Simulation summary

compound, space group, case, method, result
CaVMnP2, I-4m2, -, PBEsol, volume per atom 15.3 Å3/atom
ZrCr5Ga2, P-4m2, -, HSE06, average DOS within approximately ±0.2 eV of the Fermi level 0.487 states/eV per atom
ordered Sn0.5Ge0.5O, P4/nmm, -1% strain applied along the [100] axis, rVV10, elastic strain energy 0.032 meV atom⁻¹; applied uniaxial stress (σ > 0 for tension) -0.060 GPa
AlP3, R-3m, -, rSCAN, average DOS within approximately ±0.2 eV of the Fermi level 0.053 states/eV per atom